{"formula": "ordered CuGa₀.₅In₀.₅O₂", "sg": "P-3m1", "xc": "SevenNet-0+D3(BJ) (machine-learned potential)", "c44 [GPa]": 10.85}
{"formula": "SiO₂ (silicon(IV) oxide)", "sg": "P4₂/mnm", "case": "with the lattice vectors of GeO₂", "xc": "SevenNet-0 (machine-learned potential)", "c44 [GPa]": 104.1, "ν_VRH": 0.111, "isotropic aggregate VP [km s⁻¹]": 7.817, "isotropic aggregate VS [km s⁻¹]": 5.171, "Debye temperature ΘD from the average sound velocity [K]": 788.7, "lab value": "unstrained SiO2 (amorphous): Poisson's ratio 0.17 (glass), longitudinal speed of sound 5968 m/s (293 K), transverse speed of sound 3.75 km/s (approximate), Debye temperature 491 K (298 K, from elastic constants, from room-temperature elastic data)"}
{"formula": "ordered Zr₀.₅Hf₀.₅N", "sg": "P4/mmm", "xc": "PET-MAD-S 1.6 (machine-learned potential)", "c44 [GPa]": 91.57, "ν_VRH": 0.253, "isotropic aggregate VP [km s⁻¹]": 6.131, "isotropic aggregate VS [km s⁻¹]": 3.527, "Debye temperature ΘD from the average sound velocity [K]": 510.9}
{"formula": "RbAu₃NI", "sg": "P3m1", "xc": "PET-OMAD-S (machine-learned potential)", "c44 [GPa]": 9.73}